First-principles data

## low-density amorphous InGaZnO4 (5.24 g/cm³), O atom (bonded to 1 In and 2 Zn; 3.17 Å from the defect) at interstitial H (charge +1; as a hydroxyl; nearest metals Zn at 2.4 Å, In at 2.6 Å, Zn at 2.6 Å, Zn at 2.8 Å and In at 2.9 Å)
r2SCAN meta-GGA results
remark: such values missed their lab check; a learned potential made the glass
¹⁷O quadrupole coupling C_Q (eQV_zz/h): 5.21 MHz
η_Q: 0.30